tetragonal Sr2MgAu4Zn3 (P-4m2, No. 115) by r²SCAN -> unscreened plasma energy of free electrons 5.19 eV, least unscreened plasma energy over polarisations 4.43 eV, lowest plasmon 8.43 eV, plasmonic quality −ε1/ε2 at 633 nm 0.96, sunlight absorbed by an opaque piece 24 %, daylight through a 10 nm film 32 %
tetragonal MnCoZn (I4mm, No. 107) by r²SCAN -> unscreened plasma energy of free electrons 5.43 eV, lowest plasmon 14.45 eV, sunlight absorbed by an opaque piece 46 %, daylight through a 10 nm film 25 %, width of hyperbolic range 0.00 eV, mean interband ε2 from 800 to 2500 nm 12
cubic SrPdH3 (Pm-3m, No. 221) by r²SCAN -> unscreened plasma energy of free electrons 5.60 eV, lowest plasmon 2.23 eV, width of clear window above plasmon 0.08 eV, plasmonic quality −ε1/ε2 at 633 nm 5.4, sunlight absorbed by an opaque piece 33 %, daylight through a 10 nm film 88 %
Y4CAsS2 (I4/mmm) by r²SCAN -> unscreened plasma energy of free electrons 3.68 eV, least unscreened plasma energy over polarisations 3.56 eV, lowest plasmon 17.21 eV, sunlight absorbed by an opaque piece 65 %, daylight through a 10 nm film 53 %, width of hyperbolic range 0.00 eV